DFT results

the aqueous oxidation of the Si-Si bond of SiH(SiH3)2-SiH3 (a cluster model of silicon) by H2O2, 3 further explicit waters, etchant at 1 mol/L, multistep oxidation | ωB97M-V/SMD//B3LYP-D4 (remark: this method missed its lab check; the change with temperature is unreliable) | Gibbs free energy barrier at 80 °C (largest rise from the reactants or any preceding minimum): 143.4 kJ mol⁻¹ | log10 of the Eyring rate constant per bond (s⁻¹) at 80 °C and 1 M etchant: -8.3
freestanding HfO2 membrane with (001) faces and 4 cation layers, derived from the polar oIII polymorph (Pca2_1), [001] polar axis, fluorine replacing oxygen 2 for 1, 2 O replaced per 26 Å² on each face, face polarity from the unrelaxed cut | r2SCAN+rVV10 (remark: not checked against measurements; the film left that phase as it relaxed, and what it became depends on the search) | mean nearest-neighbor cation–anion distance in cation layer 1 from the polarization's positive face: 2.077 Å | mean nearest-neighbor cation–anion distance in cation layer 2 from the polarization's positive face: 2.111 Å | mean nearest-neighbor cation–anion distance in cation layer 3 from the polarization's positive face: 2.111 Å | mean nearest-neighbor cation–anion distance in cation layer 4 from the polarization's positive face: 2.077 Å
Si(100)-(2×1) surface with every surface dimer terminated by one F per atom, etch step (*Ge)SiF3 → *GeF + SiF2(g) (SiF2 leaving; once the site has reacted with 2 F2; Ge in place of three of the site's Si neighbours), cell area 1.18 nm² | r2SCAN+rVV10 | new Ge–F bond length in the product: 1.77 Å
brookite TiO2:Gd (2 Gd_Ti + 1 V_O per 16 f.u.), lowest-energy configuration found, zero stress, space group P1 | r2SCAN+rVV10 (remark: not checked against measurements; the brookite cell is partly reconstructed; the brookite cell's phonons weren't tested) | smallest of the lattice parameters a, b and c: 5.230 Å | median of the lattice constants a, b and c: 5.536 Å | max(a, b, c): 9.531 Å | unit-cell volume per formula unit (V/Z): 34.47 Å³ | maximum displacement d_max from ideal sites: 0.66 Å
joint attack of HF and H3O⁺ in water that cleaves the Ge–O bond of Ge(OH)2F-OSiH3 (a molecular model of SiGe oxide), with 3 extra water molecules treated explicitly, 1 mol L⁻¹ preassembled etchant, via an associative pathway | PBE0-D3(BJ)/SMD//B3LYP-D4 (remark: this method missed its lab check; the change with temperature is unreliable) | per-bond log10 TST rate (rate in s⁻¹) for 1 M preassociated etchant at T = 80 °C: 4.6
amorphous SiO2 with 4.1 OH per nm², carrying the product of O-H* + MoCp2H2 → O-MoH(C5H5)2* + H2, H2 adsorbed, supercell area of 1.45 nm² | ωB97M-V//r2SCAN+rVV10 (remark: not checked against measurements; one patch of a glass that a learned potential made; the precursor's own reaction is doubtful; the slab has a lower form) | non-dissociative adsorption energy (negative if bound): -0.14 eV
hexagonal vanadium silicide (VSi2) (P6_222, hexagonal), V_Si–H complex, H coordination: 2 V + 1 Si, incl. E_f of the Si vacancy, μ_H from H2(g), μ_Si from elemental Si | PBEsol on rescaled r2SCAN geometries (remark: not checked against measurements) | solution energy E_sol excluding zero-point energy: 2.23 eV | heat of solution with the ZPE correction calculated in r2SCAN: 2.26 eV
monoclinic polymorph of ZrO2 (space group P21/c), pinned to the (111) surface mesh of the polar phase at -1% biaxial strain, own lowest-energy film orientation | HSE06 on r2SCAN+rVV10 geometries (remark: not checked against measurements; the monoclinic phase is strongly distorted) | top of the occupied states relative to that of the polar orthorhombic Pca2_1 film, anion-aligned: -0.18 eV | CBO with respect to the polar Pca21 film, aligned at the anions: 0.10 eV
SiHCl3 on an otherwise clean Ru(0001) surface, not dissociated, surface concentration 0.99E14 cm-2 | rev-vdW-DF2 (remark: at best metastable, as a reacted form is lower in r2SCAN+rVV10) | shortest bond from adsorbate Cl to surface Ru: 2.68 Å
TiN (Fm-3m), B step (close-packed, with a triangular microfacet) on the N-ended (111) surface, unreconstructed, one layer high, from the vicinal (553) surface with terraces 11.2 Å wide, lowest-energy edge termination in PBEsol at midway chemical potentials, whose least coordinated atom is N with 3 neighbours, with 0.67 fewer N atoms per period than the crystal and its terraces would have, for the Ti atom with 4 neighbours within 2.53 Å | GGA-PBEsol | outward relaxation perpendicular to the vicinal surface relative to the bulk-terminated position: -0.26 Å | average bond length change relative to bulk: -6.8 % | occupied d-band center relative to the Fermi level: -3.43 eV
beta-Si3N4 (P63/m), interstitial Fe, charge 0, spin 1, about S6 symmetry, nucleus: N with 3 Si at 1.73 Å, 3.3 Å from the atom with the most spin, mean of 6 alike | HSE | net p-electron spin within the atom's projector augmented-wave sphere: -0.002 electrons
bare W(110), reaction HfCp(NMe2)3 → Hf(C5H5)(NMe2)2* + NMe2* (HfCp(NMe2)3 = (cyclopentadienyl)tris(dimethylamido)hafnium) at a full inhibitor layer of butyl(dimethylamino)dimethylsilane (bound by SiMe2(nBu)(NMe2) → SiC8H20N* + ½ H2; 2.0 per nm²), 1.48 nm² cell | r2SCAN+rVV10 (remark: not checked against measurements; from a constrained structure, not a true saddle) | TS energy relative to separated reactants: 3.33 eV | reaction barrier from the adsorbed state: 4.33 eV | shift of the transition-state energy by the inhibitor, inhibited less uninhibited surface, each at its best site: 6.30 eV
the aqueous cleavage of the Si-N bond of SiF3-NHSiH3 (a cluster model of silicon nitride) by HCl, 3 further explicit waters, etchant at 1 mol/L, its parts already together, associative path | ωB97M-V/SMD//B3LYP-D4 (remark: this method missed its lab check; the change with temperature is unreliable; ωB97M-V's Si-N barriers are far below those from measured etch rates) | activation free energy at 80 °C (largest rise from the reactants or any earlier minimum, on or off the pathway): 61.6 kJ mol⁻¹ | per-bond log10 TST rate (rate in s⁻¹) for 1 M preassociated etchant at T = 80 °C: 3.8
the reaction MoO(NH3)(OH)* → MoO(H2O)(NH2)* on Mo/N-terminated β-Mo2N(001) | optB88-vdW//rev-vdW-DF2 (remark: this method puts whole depositions too far uphill) | ΔE_r (each adsorbed species calculated separately): 0.47 eV
a free-standing (01-12) film of 8 cation layers cut from α (corundum, R-3c) Al2O3, indexed on a 4.8 × 4.8 × 13.0 Å cell, with 1 × (O added as a peroxide) on each face per 24 Å² cell | LDA on r2SCAN+rVV10 geometries (remark: not checked against measurements) | specific surface energy (mean of both faces, relative to the crystal and free O2 at 0 K): 2.56 J m-2 | total energy referenced to the bulk alpha phase (corundum structure, R-3c) and isolated O2 molecules (T = 0 K): 484.7 meV per cation | peroxide formation energy per added O, referenced to the clean slab and O2 (negative = exothermic): 0.792 eV | absolute value of the vacuum-level discontinuity across the film: 0.00 eV
dissociation of adsorbed CH3CH(CH3)NCHCHNC(CH)CH3 into adsorbed CH3CH(CH3)NCCHNC(CH)CH3 and H on the Al/Co-terminated CoAl(110) surface | rev-vdW-DF2 (remark: not checked against measurements; the program warned about an electronic state) | ΔE_r (each adsorbed species calculated separately): -0.47 eV
single Au atom adsorbed on a free-standing 1H-MoS2 monolayer containing one substitutional Nb at one Mo site, where the adatom comes to rest | r2SCAN+rVV10 (remark: this method missed its lab check) | perpendicular distance from the mid-plane of the sheet: 3.69 Å
gallium nitride (GaN), V_Ga defect, charge 0, spin 3/2, about C3v symmetry, nucleus: Ga with 4 N at 1.92 to 1.96 Å, 1.92 Å from the atom with the most spin, mean of 6 alike | DD-PBE0 on HSE06 geometries (remark: the isotropic part lacks core polarization) | A_iso(⁶⁹Ga): -29.5 MHz | dipolar hyperfine coupling T(⁶⁹Ga) (A∥ = A_iso + 2T): -0.45 MHz
cubic Al3Sc intermetallic (Pm-3m, cubic), isolated 1.02 nm thick (100) slab, 5 atomic layers thick, Al-terminated top and bottom, top side covered with 6 ordered N adatoms per nm², current in the [011] direction at 300 K | r²SCAN (remark: not checked against measurements) | width-normalised Sharvin conductance G_Sh/W: 5.41 G₀/nm | Sharvin conductance per unit cross section G_Sh/A: 0.411 ×10¹⁵ S/m² | per-area ballistic conductance ratio (G/A)/(G/A)_bulk: 0.718 | ratio of electrical conductivity to that of the bulk for a common constant relaxation time: 0.547 | ballistic conductance normalized to the clean-film value in the same crystallographic direction: 0.780
tris(N,N'-diisopropylformamidinato)indium adsorbed on bare Cu(111), coverage 0.67 per nm², intact | r2SCAN+rVV10 | adsorption-induced deformation energy of the surface: 0.01 eV | energy cost of distorting the adsorbate from its free geometry to its adsorbed geometry: 0.43 eV | interaction energy of adsorbate and substrate frozen in their adsorbed geometries: -1.96 eV | non-local dispersion part of the adsorption energy: -1.28 eV
Σ33 (441)[1-10] symmetric tilt grain boundary in CsCl-type IrAl | r²SCAN (remark: not checked against measurements) | grain boundary energy per unit area: 1.497 J m-2 | V_xs/A: 0.45 Å
hexagonal titanium silicide (Ti5Si3) (P6_3/mcm, hexagonal), Al in solid solution, rich conditions defined by equilibrium with the elemental solids or by vacancy formation energies falling to zero, other intermetallic or compound phases disregarded | r²SCAN (remark: this method missed its lab check) | Ti-rich equilibrium activation enthalpy of diffusion via V_Ti, with its most stable site as the zero of energy: 7.37 eV | Si-rich equilibrium activation enthalpy of diffusion via V_Ti, with its most stable site as the zero of energy: 4.03 eV
dissociative attachment process e + SiF2BrI → I + SiF2Br⁻ in the gas phase | r2SCAN-D4//ωB97X-D3(BJ) (remark: not checked against measurements) | minimum energy thermochemically required for the reaction at 0 K: 0.62 eV
mid-slip configuration for 1/3[1-100] on (0001) in chemically random hcp Ru0.833Ta0.167, solute atoms not allowed to segregate | PBEsol on r2SCAN geometries (remark: not checked against measurements) | generalized stacking fault energy: 675 mJ/m²
low-density non-crystalline InGaZnO4 (mass density 4.75 g/cm³), O atom (bonded to 1 In and 2 Ga; 2.83 Å from the defect) at an O vacancy (charge 0; the missing O was bonded to 3 In and 1 Ga; nearest metals In at 2.0 Å, Ga at 2.0 Å, In at 2.2 Å, In at 2.5 Å and Zn at 3.5 Å) | r²SCAN (remark: such values missed their lab check; a learned potential made the glass) | ¹⁷O C_Q: 4.34 MHz | EFG asymmetry parameter η: 0.24
amorphous In-Ga-Zn oxide (In:Ga:Zn = 2:1:1), In atom (bonded to 6 O at 2.05 to 2.55 Å), defect-free, quenched sample 4 | r2SCAN with semicore states (remark: such values missed their lab check, which had only other elements; a learned potential made the glass; the sign means little, as η is near 1) | indium-115 quadrupolar coupling C_Q: 243 MHz
non-crystalline In–Ga–Zn oxide with [In]:[Ga]:[Zn] = 3:1:2, In atom (with a share of the trapped electrons; neighbours O at 2.10, 2.19, 2.20 and 2.37 Å; nearest metal In at 2.96 Å; 2.75 Å from the defect) at interstitial H (charge -1; as a hydroxyl; nearest metals In at 2.7 Å, In at 2.8 Å, In at 2.8 Å, Ga at 2.9 Å and Zn at 3.3 Å) | r²SCAN (remark: a learned potential made the glass; it may ionize in a larger cell; metals trap two of the electrons, and in HSE06 such forms are almost never as stable as charge +1) | change in s-orbital occupation in the atomic sphere relative to the same atom in the defect-free structure: 0.12
defective α-AlF3(01-12) surface with one AlF3 added as an ad-unit, ligand transfer F* + HCOOH → HCOO* + HF, which hands HCOO to the added Al atom (originally bonded to 5 F), cell area 1.92 nm² | r2SCAN+rVV10 (remark: not checked against measurements) | pre-reaction adsorption energy, negative for a bound state: -2.16 eV | energy of reaction from the isolated reactants to the adsorbed products, without desorption: -1.07 eV | energy of the separated products relative to the separated reactants, in the most stable surface configuration found: -0.23 eV
SiGe:B (F-43m, N_B = 2.2×10²⁰ cm⁻³, 0.926% of Si sites), ordered alloy, periodically repeated neutral dopants, lattice constants fixed at the undoped r2SCAN values, no SOC | r²SCAN (remark: not checked against measurements) | free-hole count per dopant: 1
Si-substituted Pca2₁ Hf0.5Zr0.5O2, 6.25% of cation sites, (111) epitaxial film, biaxial strain of -1%, alloy modelled by one Hf15Zr15Si2O64 SQS, spatially uniform switching where the spacer layers turn polar and the polar layers turn into spacers | r2SCAN+rVV10 (remark: not checked against measurements; another path to the same state is lower) | ferroelectric switching energy barrier: 37.2 meV per formula unit
lone iridium adatom at a B step on Ir(111) whose edge has silicon in every second site | r2SCAN+rVV10 (remark: this method missed its lab check on barriers; the adatom is metastable, as it's lower once it enters or rearranges the surface; the program warned about an electronic state; the added element's arrangement is assumed) | hopping barrier for interlayer transport down the step, measured from the upper-edge site: 0.620 eV | energy barrier for an adatom at the upper step edge to descend by exchange with a step-edge atom: 0.347 eV
non-crystalline In–Ga–Zn oxide with [In]:[Ga]:[Zn] = 1:1:4, In atom (bonded to 6 O; 3.96 Å from the defect) at an O vacancy (charge +2; the missing O was bonded to 1 In, 1 Ga and 1 Zn; nearest metals In at 2.2 Å, Zn at 2.3 Å, Ga at 2.8 Å, Zn at 3.1 Å and Zn at 3.4 Å) | r²SCAN (remark: such values missed their lab check, which had only other elements; a learned potential made the glass) | indium-115 quadrupolar coupling C_Q: 151 MHz | EFG asymmetry parameter η: 0.62